Simulation summary

Formula, Space group, Method, Result
CrAsO4 (chromium(III) arsenate), Cmcm, r2SCAN+U shifted to the HSE06 gap, n_∞ 1.94; ε_inf 3.76; refractive index at 589 nm 1.98; long-wavelength birefringence 0.075; Δn(589 nm) 0.079; ν_d 37
Eu3SnI8, R-3m, r2SCAN+rVV10 shifted to the HSE06 gap, n_∞ 2.04; ε_inf 4.17; refractive index at 589 nm 2.15; long-wavelength birefringence 0.079; Δn(589 nm) 0.111; direct absorption edge (α = 1 μm⁻¹) 2.75 eV
LiEuF4, I4_1/a, r2SCAN shifted to the HSE06 gap, n_∞ 1.47; ε_inf 2.15; refractive index at 589 nm 1.47; long-wavelength birefringence 0.019; Δn(589 nm) 0.020; ν_d 110
Na2Ti(BO3)2, C2/m, r2SCAN shifted to the HSE06 gap, n_∞ 1.84; ε_inf 3.39; refractive index at 589 nm 1.89; long-wavelength birefringence 0.171; Δn(589 nm) 0.195; ν_d 24
Li2LaCeO2Se2, P4mm, r2SCAN shifted to the HSE06 gap, n_∞ 2.09; ε_inf 4.36; refractive index at 589 nm 2.14; long-wavelength birefringence 0.058; Δn(589 nm) 0.064; ν_d 29
Rb2CuRhBr6, P-3m1, r2SCAN+rVV10 shifted to the HSE06 gap, n_∞ 2.14; ε_inf 4.57; refractive index at 589 nm 2.32; long-wavelength birefringence 0.151; Δn(589 nm) 0.710; direct absorption edge (α = 1 μm⁻¹) 1.60 eV
KCrSe2, R3m, r2SCAN shifted to the HSE06 gap, n_∞ 2.65; ε_inf 7.03; refractive index at 589 nm 3.28; long-wavelength birefringence 0.295; Δn(589 nm) 0.684; direct absorption edge (α = 1 μm⁻¹) 2.13 eV
CaNiCoF6, P42nm, r2SCAN+U shifted to the HSE06 gap, n_∞ 1.50; ε_inf 2.25; refractive index at 589 nm 1.51; long-wavelength birefringence 0.024; Δn(589 nm) 0.025; ν_d 74
CsSiB3O7, Pna2_1, r2SCAN shifted to the HSE06 gap, n_∞ 1.55; ε_inf 2.41; refractive index at 589 nm 1.56; long-wavelength birefringence 0.028; Δn(589 nm) 0.029; ν_d 82
Pb6Sb2O13, Imm2, r2SCAN shifted to the HSE06 gap, n_∞ 2.27; ε_inf 5.16; refractive index at 589 nm 2.39; long-wavelength birefringence 0.017; Δn(589 nm) 0.022; direct absorption edge (α = 1 μm⁻¹) 2.79 eV
α-PbNi(SeO3)2, -, r2SCAN+U shifted to the HSE06 gap, n_∞ 2.06; ε_inf 4.23; refractive index at 589 nm 2.11; long-wavelength birefringence 0.104; Δn(589 nm) 0.112; ν_d 29
SrTe3S6, Cmc21, r2SCAN+rVV10 shifted to the HSE06 gap, n_∞ 3.36; ε_inf 11.3; refractive index at 589 nm 4.34; long-wavelength birefringence 0.590; Δn(589 nm) 1.256; direct absorption edge (α = 1 μm⁻¹) 1.48 eV
RbAsSe3, P2_1, r2SCAN+rVV10 shifted to the HSE06 gap, n_∞ 2.56; ε_inf 6.56; refractive index at 589 nm 3.13; long-wavelength birefringence 0.331; Δn(589 nm) 0.800; direct absorption edge (α = 1 μm⁻¹) 1.96 eV
C12H24Br2CaN6O7, C2, r2SCAN+rVV10 shifted to the HSE06 gap, n_∞ 1.65; ε_inf 2.72; refractive index at 589 nm 1.67; long-wavelength birefringence 0.126; Δn(589 nm) 0.134; ν_d 42
Tl2PtNp3O12, R-3m, r2SCAN shifted to the HSE06 gap, n_∞ 2.30; ε_inf 5.29; refractive index at 589 nm 2.44; long-wavelength birefringence 0.092; Δn(589 nm) 0.103; direct absorption edge (α = 1 μm⁻¹) 2.95 eV
CsRbUCl6, P-31c, r2SCAN+U shifted to the HSE06 gap, n_∞ 1.61; ε_inf 2.58; refractive index at 589 nm 1.63; long-wavelength birefringence 0.018; Δn(589 nm) 0.019; ν_d 37